DFT results

Compound & Space group & System & Method & Length of the most stretched Cd–Te bond at 10% biaxial strain [Å] & Length of the most stretched Cd–Te bond at 12% biaxial strain [Å] & Length of the most stretched Cd–Te bond at 14% biaxial strain [Å] & Length of the most stretched Cd–Te bond at 16% biaxial strain [Å] & Length of the most stretched Cd–Te bond at 18% biaxial strain [Å] \\
\hline
CdTe & F-43m & in biaxial tension in (100), equal strains in the plane, free along its normal & r²SCAN & 2.903 & 2.918 & 2.936 & 2.957 & 2.982 \\